Simulation summary

monoclinic Cr3Se4 was studied in r2SCAN meta-GGA, where its formation energy equals -0.83 eV/atom.

NbS4 (space group C2/c, monoclinic) was studied in r²SCAN+rVV10, where its formation energy equals -0.76 eV/atom.

Within r2SCAN meta-GGA, WCoP2 (space group P6_3/mmc, hexagonal) is found to have a formation energy of -0.50 eV/atom.

Within r2SCAN meta-GGA, Mo5As4 (space group I4/m, tetragonal) is found to have a formation energy of -0.32 eV/atom.

Rh2Se3 (space group Pbcn, orthorhombic) was studied in r2SCAN meta-GGA, where its formation energy equals -0.51 eV/atom.

Within r²SCAN+U, a random substitutional alloy of GdTi0.75Cr0.25O3 (space group Pnma, orthorhombic) is found to have a formation energy of -3.45 eV/atom.

Within r2SCAN meta-GGA, In2IrO6 (space group P4_2/mnm, tetragonal) is found to have a formation energy of -1.28 eV/atom.

Within r2SCAN meta-GGA, Y2Fe17C3 (space group R-3m, rhombohedral) is found to have a formation energy of -0.06 eV/atom.

Within r²SCAN+U, a random substitutional alloy of Lu0.25Y0.75NiO3 (space group Pnma, orthorhombic) is found to have a formation energy of -2.50 eV/atom.

A random substitutional alloy of In0.5Sc0.5TaO4 (space group P2/c, monoclinic) was studied in r2SCAN meta-GGA, where its formation energy equals -3.05 eV/atom.

Within r2SCAN meta-GGA, Pb2ZrTiO6 (space group I4mm) is found to have a formation energy of -2.61 eV/atom.

A random substitutional alloy of ZnTi0.5Ge0.5O3 (space group R-3, rhombohedral) was studied in r2SCAN meta-GGA, where its formation energy equals -2.19 eV/atom.

Cs2PuAs2O6 (space group C2/m, monoclinic) was studied in r²SCAN+rVV10, where its formation energy equals -2.12 eV/atom.

Within r2SCAN meta-GGA, delafossite CuScO2 (space group R-3m, rhombohedral) is found to have a formation energy of -2.59 eV/atom.

A random substitutional alloy of Zr0.852Te0.148Se2 (space group P-3m1, trigonal) was studied in r²SCAN+rVV10, where its formation energy equals -1.33 eV/atom.

TiTaMoGa (space group P4mm, tetragonal) was studied in r2SCAN meta-GGA, where its formation energy equals -0.34 eV/atom.

Within r2SCAN meta-GGA, Ti3Ga2O (space group P4_132, cubic) is found to have a formation energy of -1.33 eV/atom.

Within r²SCAN+rVV10, a random substitutional alloy of Sn0.762Nb0.238Se2 (space group P-3m1, trigonal) is found to have a formation energy of -0.54 eV/atom.

A random substitutional alloy of Bi0.5Sc0.5FeO3 (space group R3c, rhombohedral) was studied in r²SCAN+U, where its formation energy equals -2.12 eV/atom.

Gd2GeO5 (space group P2_1/c, monoclinic) was studied in r2SCAN meta-GGA, where its formation energy equals -3.09 eV/atom.

A random substitutional alloy of Ba0.125Sr0.875Cu2O2 (space group I4_1/amd, tetragonal) was studied in r2SCAN meta-GGA, where its formation energy equals -1.52 eV/atom.

A random substitutional alloy of Cr2Ga0.5Ge0.5C (space group P6_3/mmc, hexagonal) was studied in r2SCAN meta-GGA, where its formation energy equals -0.08 eV/atom.

Within r2SCAN meta-GGA, ZrRuP (space group Pnma) is found to have a formation energy of -1.22 eV/atom.

A random substitutional alloy of Y0.5Sr0.5Si (space group Cmcm, orthorhombic) was studied in r2SCAN meta-GGA, where its formation energy equals -0.64 eV/atom.

A random alloy of Al0.5Tb0.5B2 (space group P6/mmm) was studied in r2SCAN meta-GGA (remark: The cell didn't keep the structure that is given, since its atoms moved up to 1.0 Å from their sites, so its values are those of a distorted form), where its formation energy equals -0.28 eV/atom.

Within r²SCAN+rVV10, AgI2 (space group P-1, triclinic) is found to have a formation energy of -0.17 eV/atom.

Within r2SCAN meta-GGA, a random substitutional alloy of Ti3Ga0.75Ge0.25C2 (space group P6_3/mmc, hexagonal) is found to have a formation energy of -0.94 eV/atom.

Within r2SCAN meta-GGA, LaNiO3 (space group Pnma, orthorhombic) is found to have a formation energy of -2.49 eV/atom.

Ca3Ge2P4 (space group P2_1/c, monoclinic) was studied in r2SCAN meta-GGA, where its formation energy equals -0.94 eV/atom.

Within r²SCAN+rVV10, patronite VS4 is found to have a formation energy of -0.66 eV/atom.

Within r2SCAN meta-GGA, a random alloy of Ti0.5V0.5Al3 (space group I4/mmm) is found to have a formation energy of -0.38 eV/atom.

Within r2SCAN meta-GGA, Chevrel-phase AgMo6S8 is found to have a formation energy of -0.75 eV/atom.